BiTe2Br4 (P-1)
functional: rVV10
volume: 35.6 Å³ per atom